1. CoSi2 (space group Fm-3m), Hf migration by the vacancy mechanism, starting from Hf on Co's site and a vacancy of Co, whose lowest pair has Hf moved to Si's site: PBEsol on r2SCAN geometries (remark: the same calculation in r2SCAN missed its lab check; a structure wasn't relaxed in its final electronic state; an upper bound) E_a for diffusion at constant c_v 1.68 eV
2. RuTi (space group Pm-3m), Na migration by the vacancy mechanism, on Ti's site, paired with a vacancy of Ti: RPBE on r2SCAN geometries (remark: the same calculation in r2SCAN missed its lab check; may not be converged with the cell's size; an upper bound) E_a for diffusion at constant c_v 2.71 eV
3. Al3 Ni2 (space group P-3m1), Ga diffusion by exchange with a vacancy, on the Al sublattice, in a pair with one Al vacancy: optB86b-vdW on r2SCAN geometries (remark: the same calculation in r2SCAN missed its lab check; an upper bound) E_a for diffusion at constant c_v 0.57 eV
4. Ir1 Si1 (space group Pnma), Pd diffusion by exchange with a vacancy, replacing silicon, paired with a silicon vacancy, b the shortest and c the longest axis: optB86b-vdW on r2SCAN geometries (remark: the same calculation in r2SCAN missed its lab check; an upper bound) E_a for diffusion at constant c_v 0.34 eV
5. OsAl (space group Pm-3m), W migration by the vacancy mechanism, on Al's site, paired with a vacancy of Al: optB86b-vdW on r2SCAN geometries (remark: the same calculation in r2SCAN missed its lab check) E_a for diffusion at constant c_v 5.16 eV
6. C1 Zr1 (space group Fm-3m), Ag diffusion by exchange with a vacancy, on the Zr sublattice, in a pair with one Zr vacancy: RPBE on r2SCAN geometries (remark: the same calculation in r2SCAN missed its lab check; a lower resting form isn't counted; an upper bound; a lower path may be missing) E_a for diffusion at constant c_v 1.00 eV
7. Al3 Nb1 (space group I4/mmm), Mo diffusion by exchange with a vacancy, starting from Mo_Al + V_Al, lowest-energy pair with Mo moved to the Nb site: PBEsol on r2SCAN geometries (remark: the same calculation in r2SCAN missed its lab check; an upper bound) E_a for diffusion at constant c_v 0.64 eV
8. Mo1 Si2 (space group I4/mmm), Zr diffusion by exchange with a vacancy, on the Mo sublattice, in a pair with one Mo vacancy: r²SCAN (remark: this method missed its lab check; may not be converged with the cell's size; an upper bound) E_a for diffusion at constant c_v 6.02 eV
9. Si2 Zr1 (space group Cmcm), K diffusion by exchange with a vacancy, on Si's site, paired with a Si vacancy, axes c < a < b: optB86b-vdW on r2SCAN geometries (remark: the same calculation in r2SCAN missed its lab check) E_a for diffusion at constant c_v 0.73 eV
10. Si2 Ti1 (space group Fddd), Co diffusion by exchange with a vacancy, Co substituting for Si with an Si vacancy as the initial state, lowest-energy solute-vacancy complex placing Co on an Ti site, a < b < c setting: r²SCAN (remark: this method missed its lab check; an upper bound) E_a for diffusion at constant c_v 0.46 eV
11. Al2 Pt1 (space group Fm-3m), Co diffusion by exchange with a vacancy, on the Al sublattice, in a pair with one Al vacancy: PBEsol on r2SCAN geometries (remark: the same calculation in r2SCAN missed its lab check) E_a for diffusion at constant c_v 1.04 eV
12. N1 Nb2 (space group P-31m), Na diffusion by exchange with a vacancy, on the Nb sublattice, in a pair with one Nb vacancy: r²SCAN (remark: this method missed its lab check) E_a for diffusion at constant c_v 3.25 eV
13. Mo1 N1 (space group Pnma), Y diffusion by exchange with a vacancy, on the Mo site, paired with a V_Mo, axes b < c < a: optB86b-vdW on r2SCAN geometries (remark: the same calculation in r2SCAN missed its lab check; the perfect host can distort, which makes this less sure; a structure wasn't relaxed in its final electronic state) E_a for diffusion at constant c_v 2.65 eV
14. C1 W2 (space group P-31m), vanadium diffusion by exchange with a vacancy, on the W sublattice, in a pair with one W vacancy: PBEsol on r2SCAN geometries (remark: the same calculation in r2SCAN missed its lab check) E_a for diffusion at constant c_v 2.63 eV
15. Ni2 Si1 (space group Pnma), Nb diffusion by exchange with a vacancy, replacing nickel, paired with a nickel vacancy, b the shortest and c the longest axis: PBEsol on r2SCAN geometries (remark: the same calculation in r2SCAN missed its lab check) E_a for diffusion at constant c_v 1.54 eV
16. NbSi2 (space group P6222), Re migration by the vacancy mechanism, on Nb's site, paired with a vacancy of Nb: optB86b-vdW on r2SCAN geometries (remark: the same calculation in r2SCAN missed its lab check) E_a for diffusion at constant c_v 4.77 eV
17. B2 Ta1 (space group P6/mmm), Li diffusion by exchange with a vacancy, on the Ta sublattice, in a pair with one Ta vacancy: optB86b-vdW on r2SCAN geometries (remark: the same calculation in r2SCAN missed its lab check) E_a for diffusion at constant c_v 6.01 eV
18. B2 Ti1 (space group P6/mmm), Ga diffusion by exchange with a vacancy, on the Ti sublattice, in a pair with one Ti vacancy: r²SCAN (remark: this method missed its lab check; may not be converged with the cell's size; an upper bound) E_a for diffusion at constant c_v 4.97 eV
19. HfN (space group Fm-3m), Sn migration by the vacancy mechanism, on Hf's site, paired with a vacancy of Hf: PBEsol on r2SCAN geometries (remark: the same calculation in r2SCAN missed its lab check) E_a for diffusion at constant c_v 4.01 eV
20. N1 V1 (space group P-6m2), Cd diffusion by exchange with a vacancy, substituting for V, as a complex with a vacant V site: r²SCAN (remark: this method missed its lab check; a structure wasn't relaxed in its final electronic state) E_a for diffusion at constant c_v 1.83 eV
21. C1 Ti1 (space group Fm-3m), Os diffusion by exchange with a vacancy, on the Ti sublattice, in a pair with one Ti vacancy: PBEsol on r2SCAN geometries (remark: the same calculation in r2SCAN missed its lab check; a lower path may be missing) E_a for diffusion at constant c_v 5.86 eV
22. MoC (space group P-6m2), In migration by the vacancy mechanism, on C's site, paired with a vacancy of C: optB86b-vdW on r2SCAN geometries (remark: the same calculation in r2SCAN missed its lab check; an upper bound) E_a for diffusion at constant c_v 2.06 eV
23. Al1 C1 V2 (space group P6₃/mmc), In diffusion by exchange with a vacancy, on the Al sublattice, in a pair with one Al vacancy: optB86b-vdW on r2SCAN geometries (remark: the same calculation in r2SCAN missed its lab check) E_a for diffusion at constant c_v 0.58 eV
24. NbC (space group Fm-3m), Si migration by the vacancy mechanism, on Nb's site, paired with a vacancy of Nb: RPBE on r2SCAN geometries (remark: the same calculation in r2SCAN missed its lab check; the ideal crystal is unstable in this method) E_a for diffusion at constant c_v 3.65 eV